Simulation summary

compound, symmetry, system, method, remark, result
alpha-phosphorus(V) nitride, "C2/c, No. 15", electron transport, r2SCAN + SOC, -, absolute Seebeck coefficient S(T = 900 K) at doping level N = 1e+18 cm⁻³ -725 uV/K
NbNiB2, Pnma, holes, r2SCAN + SOC, "The undoped crystal's own electrons and holes change the coefficient by 10 μV/K or more up to 10²¹ per cm³ at 300 K, up to 10²¹ at 600 K and up to 10²¹ at 900 K, and the second set's often at heavier doping and lower temperature too. Those values, of which some even have their sign reversed, hang on the overlap, and on giving electrons and holes the same relaxation time. r2SCAN can close a real gap", absolute Seebeck coefficient S(T = 900 K) at doping level N = 1e+18 cm⁻³ -5 uV/K; absolute Seebeck coefficient S(T = 900 K) at doping level N = 1e+19 cm⁻³ -5 uV/K; absolute Seebeck coefficient S(T = 900 K) at doping level N = 1e+20 cm⁻³ -5 uV/K; absolute Seebeck coefficient S(T = 900 K) at doping level N = 1e+21 cm⁻³ -2 uV/K
CuP10, "P-1, No. 2", electron transport, r2SCAN + SOC, "The undoped crystal's own electrons and holes change the coefficient by 10 μV/K or more up to 10¹⁸ per cm³ at 900 K, and the second set's often at heavier doping and lower temperature too. Those values hang on the gap, and on giving electrons and holes the same relaxation time. r2SCAN usually makes a gap too narrow. HSE06 gives these bands a gap of 1.67 eV", absolute Seebeck coefficient S(T = 900 K) at doping level N = 1e+21 cm⁻³ -109 uV/K
rubidium hexafluorobismuthate (RbBiF6), "R-3, No. 148", valence-band holes, HSE06 + SOC, "The holes are so heavy that they may hop rather than move in bands, which the calculation assumes", absolute Seebeck coefficient S(T = 900 K) at doping level N = 1e+18 cm⁻³ 954 uV/K; absolute Seebeck coefficient S(T = 900 K) at doping level N = 1e+19 cm⁻³ 756 uV/K; absolute Seebeck coefficient S(T = 900 K) at doping level N = 1e+20 cm⁻³ 557 uV/K; absolute Seebeck coefficient S(T = 900 K) at doping level N = 1e+21 cm⁻³ 359 uV/K